DFT results

amorphous HfO2 with 6.7 OH per nm², reaction Mo(cht)(CO)3 → Mo(cht)(CO)2* + CO (Mo(cht)(CO)3 = tricarbonyl(cycloheptatriene)molybdenum), 1.19 nm² cell, gas at 10 Pa; transition-state theory on rev-vdW-DF2//r²SCAN+rVV10 (remark: this method missed its lab check on sticking probabilities; one patch of a glass that a learned potential made; the saddle may be that of another motion); Arrhenius activation energy of the reaction from the adsorbed state (250 °C) 1.81 eV; log10 of the rate constant of the reaction from the adsorbed state in s⁻¹ (250 °C) -5.4; log10 of the reverse rate constant in s⁻¹ (250 °C) 6.3; log10 of the reaction probability per collision (250 °C) -15.3